Calculated properties

montroydite (HgO) (Pnma), Fe substituting for Hg, 1 in 16 / LDA (remark: doubtful: the moment doesn't fit the electron count, so bands are partly filled on this k-mesh) / total magnetization of the cell 4.798 Bohr magnetons / largest local spin magnetic moment μ$_{spin}$ 3.914 Bohr magnetons
pyrite-type CdO$_2$, neutral interstitial Li atom, supercell size: 24 atoms / TPSS / total magnetization of the cell 1 Bohr magnetons / largest local spin magnetic moment μ$_{spin}$ 0.410 Bohr magnetons
Cu2CoSiO5 (C2/m), Fe substituting for Co, 1 in 4 / r2SCAN / total magnetization of the cell 21 Bohr magnetons / largest local spin magnetic moment μ$_{spin}$ 3.847 Bohr magnetons
BaCaBiBr (barium calcium bismuth bromide) (R$\bar{3}$m), neutral vacancy on the Bi sublattice, supercell size: 32 atoms / r2SCAN+D4 / total magnetization of the cell 1 Bohr magnetons / largest local spin magnetic moment μ$_{spin}$ 0.053 Bohr magnetons
LiFeO$_3$ (lithium iron oxide) (P1), Co-for-Fe substitution (site 2 of 2), 1 of 6 replaced / PBEsol (remark: not the ground state; doubtful: the moment doesn't fit the electron count, so bands are partly filled on this k-mesh) / total magnetization of the cell 16.25 Bohr magnetons / largest local spin magnetic moment μ$_{spin}$ 2.072 Bohr magnetons
CaMoSiO$_5$ (C2/c), Al-for-Si substitution, 1 of 4 replaced / HSE06 / total magnetization of the cell 7 Bohr magnetons
BaB$_6$ (barium boride) (Pm$\bar{3}$m), Cl-for-B substitution, dopant: Cl, 2.08% / r2SCAN (remark: doubtful) / total magnetization of the cell 0.000 Bohr magnetons
NaCd2GaO4 (I-42m), neutral Na vacancy, 40-atom cell / r2SCAN+D3(BJ) / total magnetization of the cell 0.925 Bohr magnetons / largest local spin magnetic moment μ$_{spin}$ 0.066 Bohr magnetons
Rb2Zn3O4 (C2/c), neutral Zn vacancy (site 2 of 2), 36-atom cell / r2SCAN / total magnetization of the cell 2 Bohr magnetons / largest local spin magnetic moment μ$_{spin}$ 0.364 Bohr magnetons
InGaO$_3$ II, Mo-for-Ga substitution, 1 of 6 replaced / r2SCAN+rVV10 (remark: doubtful: the moment doesn't fit the electron count, so bands are partly filled on this k-mesh) / total magnetization of the cell 2.875 Bohr magnetons / largest local spin magnetic moment μ$_{spin}$ 1.620 Bohr magnetons
Mg3Cd2Zn3O8 (Cm), N substituting for O (site 4 of 8), 1 in 16 / M05-2X / total magnetization of the cell 1 Bohr magnetons / largest local spin magnetic moment μ$_{spin}$ 0.520 Bohr magnetons
Mg$_2$AlBiO$_6$ (magnesium aluminum bismuth oxide) (R3), neutral vacancy on the Bi sublattice, supercell size: 40 atoms / r2SCAN / total magnetization of the cell 5 Bohr magnetons / largest local spin magnetic moment μ$_{spin}$ 0.705 Bohr magnetons